{"compound": "InAlO3", "space_group": "R3m", "system": "-1% biaxial strain in the (11-20) plane", "method": "DFT-PBEsol", "remark": "doubtful", "hole mass (harmonic mean over directions) [m_e]": 1.472}
{"compound": "ScAlO₃", "space_group": "R3", "system": "R3 chemical order, 62% hetero-pairs", "method": "DFT-PBE", "remark": "doubtful", "hole mass (harmonic mean over directions) [m_e]": 1.335}
{"compound": "cubic SnHfO₃", "system": "3 GPa", "method": "WC", "hole mass (harmonic mean over directions) [m_e]": 0.372}
{"compound": "SnSi₄C₅", "space_group": "P3m1", "system": "shear strain of +2.25% between the [11̄00] and [112̄0] directions", "method": "DFT-PBE", "hole mass (harmonic mean over directions) [m_e]": 0.614, "energy relative to the unstrained cell [meV/atom]": 2.930, "shear stress [GPa]": 3.586}